Calculated properties

formula	space group	case	method	result
radium tungsten oxide (RaWO4)	I4_1/a, No. 88	temperature: 600	Boltzmann equation in PBEsol	directionally averaged phonon thermal conductivity at 600 K calculated with PBEsol 1.04 W/m-K
BNSc3	Imm2, No. 44	-	r²SCAN	crystal density 3.36 g/cm³; E_hull (compound itself excluded from the hull) 237 meV/atom; energy of cohesion 5.53 eV atom⁻¹; density of states at the Fermi level 0.39 per eV per atom